DFT results

amorphous oxide with a metal composition of In:Ga:Zn = 1:1:4, O atom (neighbours Ga at 1.96 Å (which has 4 O), Zn at 1.97 Å (4 O), Zn at 2.14 Å (4 O), Zn at 2.14 Å (4 O); 1.78 Å from the defect) at an O vacancy (charge +2; the missing O was bonded to 1 Ga and 3 Zn; nearest metals Ga at 1.8 Å, Zn at 2.0 Å, Zn at 2.3 Å, Zn at 2.5 Å and Ga at 2.9 Å), 1 eV broadening, energies calibrated against the measured ZnO peak | r2SCAN with a full core hole (remark: such values missed their lab check; a learned potential made the glass) | rising-edge energy at 0.25 Mb in the O K-edge absorption spectrum: 531.95 eV | absorption-weighted mean photon energy ⟨E⟩ at the O K edge from 528 to 548 eV: 538.32 eV | O K-edge NEXAFS peak energy (sole peak): 533.7 eV
one N2 molecule on free-standing monolayer h-BN with a divacancy | r2SCAN+rVV10 (remark: r2SCAN+rVV10 missed its lab check on the few such cases measured; the molecule can also react with the sheet) | energy of physisorption (negative if energetically favourable): -0.118 eV
grain boundary diffusion of Ag along the Σ5 (210)[001] symmetric tilt grain boundary in fcc Ir | r2SCAN (remark: this method missed its lab check) | Q along [001] (formation + migration): 3.14 eV | Q along [1$\bar{2}$0] (formation + migration): 3.48 eV | activation energy difference relative to bulk diffusion, along the easiest direction: -0.90 eV | lowest grain-boundary diffusion activation energy relative to bulk, including the segregation energy: -1.93 eV
Al-site S at the coincidence interface of IrAl(110) on O-terminated α-quartz SiO$_2$(0001), substituting on the most open Al site, one solute atom per 1.27 nm², matched at 10:6 surface cells, rotated by 0°, SiO$_2$ strained by 1.4% and -0.6% | r2SCAN (remark: not checked against measurements; an idealized interface, with no sites tried inside the SiO2; the partner has distorted; the host has moments that may be an artifact; the solute relaxes over 1 Å off that site) | segregation energy relative to a substitutional site in bulk IrAl (negative = favorable segregation): -2.92 eV
amorphous In$_2$O$_3$ capped with amorphous HfO$_2$, Hf atom (bonded to 5 O at 1.90 to 2.17 Å; 3.1 Å from the defect's centre; 2.3 Å into the amorphous HfO2 from the interface) at an O vacancy with 2 La in place of 2 Hf beside it (charge 0; 1.6 Å into the amorphous HfO2 from the interface) in a stack | r2SCAN ΔSCF on HSE06 geometries (remark: atoms' shifts narrowly missed their lab check; one small model of the interface; includes a wider rearrangement of the stack; the frozen core made Hf's shifts 21% too large in test molecules) | defect-induced shift in the Hf 4f binding energy of the same atom: -0.29 eV
In substituting for Hf near the a-HfO$_2$/a-InGaZnO$_4$ interface, layer: amorphous HfO$_2$, distance from interface 1: 2.1 Å, bonded atoms: 7 O | HSE06 (remark: one site in one model; this method missed its lab check) | A$_{iso}$(17O) of the atom with the highest spin population, q = 0: -67.6 MHz
2% biaxially compression-strained free-standing 2H-MoS$_2$ monolayer carrying a single Cl adatom | r2SCAN+rVV10 (remark: such values missed their lab check) | (+/0) donor level above the valence band: 0.19 eV | (+/0) donor level below the conduction band: 1.84 eV | Fermi-level position of the +1/0 charge-state transition, with the vacuum level as zero: -5.91 eV | (0/−) acceptor level above the valence band: 1.14 eV | (0/−) acceptor level below the conduction band: 0.89 eV | Fermi-level position of the 0/-1 charge-state transition, with the vacuum level as zero: -4.96 eV
reaction MoBr* → Mo* + Br* on Mo/Si-terminated tetragonal MoSi2(110) | r2SCAN+rVV10//rev-vdW-DF2 (remark: this method puts whole depositions too far uphill) | reaction energy for separately adsorbed reactants and products: 0.75 eV
As-doped γ-InSe (space group R3m), 2% As on the Se sublattice, 3.4×10²⁰ cm⁻³, bulk layered material, dopants in the neutral charge state, periodically repeated, on the site beside 3 In below the midplane of its layer (along z), pristine-host r2SCAN+rVV10 cell, 3m point symmetry, without SOC | TASK on r2SCAN+rVV10 geometries (remark: not checked against measurements; another form is close in energy, and other methods may prefer it) | VBM shift upon doping, with host-core alignment: 0.107 eV | retained spectral weight at the valence band maximum (VBM): 90 % | arsenic character of the valence band edge: 7.0 % | doping-induced conduction band edge shift (aligned at the host cores): 0.037 eV | retained spectral weight at the conduction band minimum (CBM): 99 % | fraction of the conduction band edge state on arsenic: 0.8 %
excess oxygen atom in a-TiSi, most stable site in one supercell, with Ti atoms at 1.99, 2.01, 2.01 and 2.03 Å | r2SCAN (remark: a most stable site has a host atom moved to another place, and a lower one may have been missed; a learned potential made the glass) | Bader charge on O: -1.33 e | est. partial vol. of O: 5.5 Å^3 | largest shift in a host atom's position (one silicon atom): 1.77 Å
rutile GeO2 [P42/mnm], Os on Ge's site, charge +2, atom: O with 1 Os at 1.87 Å and 2 Ge at 1.98 Å, 1.9 Å from the defect | r2SCAN | ground-state Bader charge of O: -1.08 e | change in O Bader charge relative to the perfect crystal: 0.21 e
α-cristobalite SiO$_2$(101) at a hydroxyl coverage of 4.9 nm⁻² (one OH per silanol Si), reaction O-Si(NCO)3* + NH3 → O-Si(NCO)2(NH2)* + HNCO (co-reactant's ligand exchange; following O-H* + Si(NCO)4 → O-Si(NCO)3* + HNCO; the grafted Si is bonded to one O of the surface), simulation box cross-sectional area: 1.63 nm2 | transition-state theory on r2SCAN+rVV10 (remark: this method missed its lab check on barriers; other bonds change too; the reference surface relaxed to a lower form) | log10 of the first-order rate constant in s⁻¹ for barrier crossing from the adsorbed state at 300 °C: 4.7 | log10 of the first-order rate constant in s⁻¹ for barrier crossing from the adsorbed state at 400 °C: 6.0